Simulation summary

In2IBr [Amm2, no. 38], m/n superlattice, m = 3, n = 3 by PBEsol → mean distance from Br to its 5 nearest neighbours 3.181 Å